G0W0 from r2SCAN + r2SCAN relaxation energies gives tungsten replacing yttrium (W_Y) in trigonal yttrium oxyfluoride (remark: spin-orbit coupling matters here, and is left out; less sure for a partly filled d or f shell; the host's gap may be too narrow; not converged with the cell's size; not checked against measurements) an E(+3/+2) - E_VBM of 3.00 eV.

r2SCAN with HSE06 band edges + a polaron self-interaction correction gives aluminum replacing titanium (Al_Ti) in rhombohedral barium titanate (remark: a charge may not be stable; the host's gap is unsure; the carriers probably lie mostly on the host's atoms; this method missed its lab check) an E(+1/0) - E_VBM of 0.64 eV, an E_CBM - E(+1/0) of 3.32 eV, an E(0/-1) - E_VBM of 0.78 eV and an E_CBM - E(0/-1) of 3.18 eV.

DD-RSH-CAM gives molybdenum replacing lithium (Mo_Li) in LiNbO3-type lithium tantalate (remark: less sure for a partly filled d or f shell) an E(+4/+3) - E_VBM of 3.27 eV, an E_CBM - E(+4/+3) of 3.35 eV, an E(+3/+2) - E_VBM of 3.68 eV, an E_CBM - E(+3/+2) of 2.94 eV, an E(+2/+1) - E_VBM of 5.29 eV and an E_CBM - E(+2/+1) of 1.33 eV.

r2SCAN with HSE06 band edges + a hydrogenic model with r2SCAN's band mass gives carbon replacing arsenic (C_As) in zinc-blende aluminum arsenide [F4̄3m] (remark: this method missed its lab check) an E(0/-1) - E_VBM of 0.10 eV and an E_CBM - E(0/-1) of 1.99 eV.